Simulation summary

InAlSe3 [R3m]
functional: rVV10
lattice constant a: 3.994 Å
lattice constant c: 28.80 Å
density: 4.742 g/cm³
mean distance to the nearest neighbour: 2.529 Å
mean spacing of the layers: 9.600 Å

Rh-Ni compound Rh<sub>7</sub>Ni<sub>2</sub> [P-31m], Fe-on-Ni substitution (Fe<sub>Ni</sub>), 1 in 6
functional: r²SCAN
lattice constant a: 4.606 Å
lattice constant c: 6.488 Å
mean distance from the doped site to its 12 nearest neighbours: 2.638 Å
change in volume per atom: 0.292 %